According to DFT-r2SCAN, CsKPuF6 [P-31c] has a formation enthalpy of -3.51 eV per atom. At the DFT-r2SCAN level, FrTcO4 [I41/amd] shows a formation enthalpy of -1.83 eV per atom. At the r2SCAN+rVV10 level, BaAu2Se2 [I41/amd] shows a formation enthalpy of -0.97 eV per atom. According to DFT-r2SCAN, TaVCo [Amm2] has a formation enthalpy of -0.17 eV per atom.